DFT results

| Crystal | Symmetry | Case | Method | Remark | Result |
|---|---|---|---|---|---|
| MgZn2O3 | P3m1 | (11-20) surface, 9.7 Å film | DFT (PBEsol) | - | average nearest-neighbor distance 1.924 Å; film thickness (nucleus to nucleus) 8.112 Å; closest atom–atom distance 1.847 Å |
| (010) AgAlSSe surface | Cc | thickness t = 8.2 Å | DFT (PBEsol) | - | average nearest-neighbor distance 2.348 Å; film thickness (nucleus to nucleus) 7.263 Å; closest atom–atom distance 2.250 Å |
| (001) tetragonal barium peroxide surface | I4/mmm | thickness t = 10.4 Å | DFT (PBE) | - | average nearest-neighbor distance 1.908 Å; film thickness (nucleus to nucleus) 8.471 Å; closest atom–atom distance 1.500 Å |
| lanthanum monotelluride | - | film with its surfaces parallel to the (001) planes, t ≈ 10 Å, outermost La atoms replaced with Y | DFT (PBE) | - | average nearest-neighbor distance 3.076 Å; thickness between the outermost atoms 6.761 Å; distance from a substituent to the closest unsubstituted atom of the slab 2.886 Å |
| (11-20) Nb₂CN surface | R-3m | thickness t = 4.7 Å | DFT (PBEsol) | - | average nearest-neighbor distance 2.136 Å; film thickness (nucleus to nucleus) 3.167 Å; closest atom–atom distance 2.075 Å |
| (10-10) PdAuSn₂ surface | P-3m1 | thickness t = 11.0 Å | DFT (PBE) | - | average nearest-neighbor distance 2.764 Å; film thickness (nucleus to nucleus) 9.515 Å; closest atom–atom distance 2.730 Å |
| Li₃Mg₂ | - | film with its surfaces parallel to the (110) planes, t ≈ 9 Å, outermost Li atoms replaced with Cd | DFT (PBE) | - | average nearest-neighbor distance 2.966 Å; thickness between the outermost atoms 8.293 Å; distance from a substituent to the closest unsubstituted atom of the slab 2.977 Å |
| (10-10) RuNi surface | R-3m | thickness t = 5.2 Å | DFT (PBEsol) | - | average nearest-neighbor distance 2.468 Å; film thickness (nucleus to nucleus) 4.331 Å; closest atom–atom distance 2.396 Å |
| RuGe₂ | - | film with its surfaces parallel to the (111) planes, t ≈ 14 Å, outermost Ge atoms replaced with Si | DFT (PBEsol) | - | average nearest-neighbor distance 2.484 Å; thickness between the outermost atoms 11.04 Å; distance from a substituent to the closest unsubstituted atom of the slab 2.438 Å |
| CrCS | Pmn21 | (100) surface, 4.3 Å film | DFT (PBEsol) | doubtful | average nearest-neighbor distance 1.784 Å; film thickness (nucleus to nucleus) 4.470 Å; closest atom–atom distance 1.720 Å |
| (11-20) NbSiC₂ surface | P3m1 | thickness t = 6.4 Å | DFT (PBE) | - | average nearest-neighbor distance 1.902 Å; film thickness (nucleus to nucleus) 5.058 Å; closest atom–atom distance 1.774 Å |
| (100) LiCuBr₂ surface | Pmn2₁ | thickness t = 4.0 Å | DFT (PBEsol) | - | average nearest-neighbor distance 2.364 Å; film thickness (nucleus to nucleus) 2.437 Å; closest atom–atom distance 2.322 Å |
| (001) palladium diarsenide surface | C2/c | thickness t = 10.6 Å | DFT-LDA | - | average nearest-neighbor distance 2.430 Å; film thickness (nucleus to nucleus) 8.978 Å; closest atom–atom distance 2.380 Å |
| 1T-platinum diselenide | P-3m1 | free-standing 2D crystal, 1-layer | PBE+D3(BJ) | - | average nearest-neighbor distance 2.517 Å; thickness between the outermost atoms 2.657 Å; a-axis length 3.703 Å |
| (110) γ-copper(I) iodide surface | - | thickness t = 6.3 Å | DFT (PBEsol) | - | average nearest-neighbor distance 2.541 Å; film thickness (nucleus to nucleus) 4.673 Å; closest atom–atom distance 2.518 Å |
| YbMg2Sb2 | P-3m1 | (0001) surface, 14.8 Å film | DFT (PBEsol) | - | average nearest-neighbor distance 2.873 Å; film thickness (nucleus to nucleus) 12.38 Å; closest atom–atom distance 2.748 Å |